Simulation summary

orthorhombic BaGa2O3S(010) slab (Imm2, orthorhombic), top layer Ba2S2, then 2 O, from the bulk band edges by HSE06 -> VBM depth below vacuum 6.20 eV
monoclinic Be2Si2AsP3 (C2, monoclinic), Nb_Si center by r2SCAN with HSE06 band edges -> unpaired electron count at charge +1 0.00, unpaired electron count at charge 0 1, unpaired electron count at charge -1 2